First-principles data

B3LYP-D4/C-PCM gives the third activated complex of the reaction in which HCl splits the silicon–oxygen bond of SiF₃-OSi(OH)₃ (a cluster mimicking SiO₂) in aqueous solution (3 further explicit waters, etchant at 1 mol/L, its parts already together, associative path; at this point: Si-O breaks) a Si-O distance (bond to the leaving group) of 3.193 Å and a magnitude of the imaginary frequency of 47 cm-1.
ωB97X-D3(BJ) predicts that the gas-phase reaction Si(CH3)3(OCH3) + C6H5OH → Si(CH3)3(OC6H5) + CH3OH (second reactant: a molecular model of a phenolic hydroxyl; surface modeled: an oxidised carbon mask, or a resist) has a Si-O distance (reacting bond in the first reactant) of 1.66 Å, a Si-O Mayer bond order (reacting bond in the first reactant) of 1.12, a Hirshfeld charge on the Si in the first reactant of 0.43 e, a H-O distance (reacting bond in the second reactant) of 0.96 Å and a H-O Mayer bond order (reacting bond in the second reactant) of 0.96.
B3LYP-D4/C-PCM predicts that the second transition state in the aqueous cleavage of the Si-O bond of SiF3-OSi(OH)3 (a cluster model of SiO2) by NH3 (3 further explicit waters, etchant at 1 mol/L, associative path; at this point: Si-O forms) has a Si-O distance (bond to the leaving group) of 1.669 Å, a magnitude of the imaginary frequency of 86 cm-1, a Si-O distance (forming bond) of 2.709 Å and an angle between the forming bond and the bond to the leaving group of 77 degrees.
B3LYP-D4/C-PCM predicts that the transition state in the aqueous cleavage of the Si-O bond of Si(CH3)3-OSi(OH)3 (a cluster model of a silylated oxide or low-k film) by HF with H3O⁺ (3 further explicit waters, etchant at 1 mol/L, its parts already together, direct path with no adduct; at this point: Si-F forms, Si-O breaks and 3 H transfers) has a Si-O distance (bond to the leaving group) of 1.930 Å, a magnitude of the imaginary frequency of 271 cm-1, a Si-F distance (forming bond) of 2.177 Å and an angle between the forming bond and the bond to the leaving group of 174 degrees.
ωB97X-D3(BJ) gives the reactant complex of the gas-phase reaction Si(OCH3)3(CH2CH2CH3) + cyclo[OSiH2OSiH2] → Si(OCH3)2(CH2CH2CH3)(OSiH2OSiH2OCH3) (singlet; second reactant: a molecular model of a siloxane ring of two Si; surface modeled: silica) a Si-O distance (shorter bond that the reaction breaks) of 1.68 Å, a Si-O Mayer bond order (shorter bond that the reaction breaks) of 0.95, a Si-O distance (longer bond that the reaction breaks) of 1.70 Å, a Si-O Mayer bond order (longer bond that the reaction breaks) of 0.94, a Si-O distance (shorter bond that the reaction forms) of 2.13 Å and a Si-O Mayer bond order (shorter bond that the reaction forms) of 0.32.
ωB97X-D3(BJ) predicts that the Si(CH₃)₃(OCH₃)···SiF(OH)(OSiH₃)₂ pre-reactive complex leading to Si(CH₃)₃(OSiF(OSiH₃)₂) + CH₃OH in the gas phase (singlet; second reactant: a molecular model of a silanol beside a fluoride; surface modeled: silica) has a Si-O distance (bond that the reaction breaks) of 1.68 Å, a Si-O Mayer bond order (bond that the reaction breaks) of 0.98, a H-O distance (bond that the reaction breaks) of 0.98 Å, a H-O Mayer bond order (bond that the reaction breaks) of 0.90, a Si-O distance (bond that the reaction forms) of 3.78 Å and a Si-O Mayer bond order (bond that the reaction forms) of 0.00.
B3LYP-D4/C-PCM predicts that the intermediate in the aqueous cleavage of the Si-O bond of Si(CH3)(OH)2-OSiH3 (a cluster model of a low-k organosilicate) by water (helped by NH3) (3 further explicit waters, etchant at 1 mol/L, associative path; at this point: adduct) has a Si-O distance (bond to the leaving group) of 1.861 Å.
B3LYP-D4/C-PCM predicts that the first transition state in the aqueous cleavage of the Si-O bond of Si(CH=CH2)(OH)2-OSiH3 (a cluster model of a low-k film or a silane's monolayer) by OH⁻ (3 further explicit waters, etchant at 1 mol/L, associative path; at this point: Si-O forms) has a Si-O distance (bond to the leaving group) of 1.687 Å, a magnitude of the imaginary frequency of 177 cm-1, a Si-O distance (forming bond) of 2.352 Å and an angle between the forming bond and the bond to the leaving group of 173 degrees.
B3LYP-D4/C-PCM predicts that the second transition state in the aqueous cleavage of the Si-O bond of Si(OH)F2-OSi(OH)3 (a cluster model of SiO2) by HF2⁻ with NH4⁺ (3 further explicit waters, etchant at 1 mol/L, its parts already together, associative path; at this point: Si-F forms and H transfer) has a Si-O distance (bond to the leaving group) of 1.693 Å, a magnitude of the imaginary frequency of 112 cm-1, a Si-F distance (forming bond) of 2.298 Å and an angle between the forming bond and the bond to the leaving group of 85 degrees.
B3LYP-D4/C-PCM gives the fourth transition state in the aqueous cleavage of the Si-O bond of SiF3-OSi(CH3)3 (a cluster model of a silylated oxide or low-k film) by F⁻ (3 further explicit waters, etchant at 1 mol/L, associative path; at this point: Si-O breaks) a Si-O distance (bond to the leaving group) of 2.906 Å and a magnitude of the imaginary frequency of 56 cm-1.
B3LYP-D4/C-PCM predicts that the first intermediate in the aqueous cleavage of the Si-O bond of Si(OSiH3)2(OH)-OSiH3 (a cluster model of SiO2) by water (helped by H2PO4⁻) (3 further explicit waters, etchant at 1 mol/L, associative path; at this point: adduct) has a Si-O distance (bond to the leaving group) of 1.676 Å.
B3LYP-D4/C-PCM gives the intermediate in the aqueous cleavage of the Si-O bond of Si(OPO(OH)2)(OSiH3)2-OSiH3 (a cluster model of SiO2) by OH⁻ (3 further explicit waters, etchant at 1 mol/L, associative path; at this point: adduct) a Si-O distance (bond to the leaving group) of 1.660 Å.
B3LYP-D4/C-PCM gives the second transition state in the aqueous cleavage of the Si-O bond of Si(OSiH3)2(SiH3)-OSiH3 (a cluster model of silicon's native oxide) by OH⁻ (3 further explicit waters, etchant at 1 mol/L, associative path; at this point: Si-O breaks) a Si-O distance (bond to the leaving group) of 2.353 Å and a magnitude of the imaginary frequency of 107 cm-1.
B3LYP-D4/C-PCM predicts that the second transition state in the aqueous cleavage of the Si-O bond of Si(OH)2-O in the ring Si(OH)2O(Si(OH)2O) (a cluster model of strained SiO2) by HF2⁻ (3 further explicit waters, etchant at 1 mol/L, associative path; at this point: Si-O breaks and H transfer) has a Si-O distance (bond to the leaving group) of 2.168 Å and a magnitude of the imaginary frequency of 189 cm-1.
B3LYP-D4/C-PCM predicts that the fourth transition state in the aqueous cleavage of the Si-O bond of Si(OH)F2-OSi(OH)3 (a cluster model of SiO2) by water (helped by H3PO4) (3 further explicit waters, etchant at 1 mol/L, associative path; at this point: Si-O breaks) has a Si-O distance (bond to the leaving group) of 2.264 Å and a magnitude of the imaginary frequency of 114 cm-1.
B3LYP-D4/C-PCM predicts that the second intermediate in the aqueous cleavage of the Si-O bond of Si(OSiH3)2(CH3)-OSiH3 (a cluster model of a low-k organosilicate) by water (helped by H2PO4⁻) (3 further explicit waters, etchant at 1 mol/L, associative path; at this point: adduct) has a Si-O distance (bond to the leaving group) of 1.878 Å.
B3LYP-D4/C-PCM predicts that TS1 for Si–O bond cleavage in Si(OH)₃-OSi(OH)₃ (SiO₂ cluster model) by aqueous OH⁻ (no further explicit waters, etchant at 1 mol/L, associative path; at this point: Si-O forms and H transfer) has a Si-O distance (bond to the leaving group) of 1.658 Å, a magnitude of the imaginary frequency of 326 cm-1, a Si-O distance (forming bond) of 2.026 Å and an angle between the forming bond and the bond to the leaving group of 88 degrees.
B3LYP-D4/C-PCM predicts that the first intermediate in the aqueous cleavage of the Si-O bond of SiF3-OSi(OH)F2 (a cluster model of SiO2) by HF with H3O⁺ (3 further explicit waters, etchant at 1 mol/L, its parts already together, associative path; at this point: adduct) has a Si-O distance (bond to the leaving group) of 1.657 Å.
B3LYP-D4/C-PCM predicts that the first intermediate in the aqueous cleavage of the Si-O bond of SiF3-OB(OH)2 (a cluster model of borosilicate glass) by water (helped by H3PO4) (3 further explicit waters, etchant at 1 mol/L, associative path; at this point: adduct) has a Si-O distance (bond to the leaving group) of 1.650 Å.
B3LYP-D4/C-PCM predicts that the intermediate in the aqueous cleavage of the Si-O bond of SiH-O at a corner of the cage Si4O6, whose other corners bear H (a cluster model of hydrogen silsesquioxane) by HF2⁻ (3 further explicit waters, etchant at 1 mol/L, associative path; at this point: adduct) has a Si-O distance (bond to the leaving group) of 1.714 Å, a Si-F distance (new bond) of 1.750 Å and an angle between the new bond and the bond to the leaving group of 90 degrees.
B3LYP-D4/C-PCM predicts that the first intermediate in the aqueous cleavage of the Si-O bond of Si(OH)2F-OSi(OH)3 (a cluster model of SiO2) by HF with HCl (3 further explicit waters, etchant at 1 mol/L, its parts already together, associative path; at this point: adduct) has a Si-O distance (bond to the leaving group) of 1.663 Å.
B3LYP-D4/C-PCM gives the first intermediate in the aqueous cleavage of the Si-O bond of Si(OH)3-OSiH3 (a cluster model of SiO2) by water (helped by HF) (3 further explicit waters, etchant at 1 mol/L, associative path; at this point: adduct) a Si-O distance (bond to the leaving group) of 1.690 Å.
B3LYP-D4/C-PCM gives TS1 for Si–O bond cleavage in Si(OSiH₃)F₂-OSiH₃ (SiO₂ cluster model) by aqueous HF₂⁻ (3 further explicit waters, etchant at 1 mol/L, associative path; at this point: Si-F forms) a Si-O distance (bond to the leaving group) of 1.613 Å, a magnitude of the imaginary frequency of 149 cm-1, a Si-F distance (forming bond) of 2.226 Å and an angle between the forming bond and the bond to the leaving group of 82 degrees.
B3LYP-D4/C-PCM predicts that TS2 (aqueous Si–O cleavage by HF₂⁻, Si(OH)₂F-OSiH₃ cluster model of SiO₂) (3 further explicit waters, etchant at 1 mol/L, associative path; at this point: Si-O breaks and H transfer) has a Si-O distance (bond to the leaving group) of 2.142 Å and a magnitude of the imaginary frequency of 126 cm-1.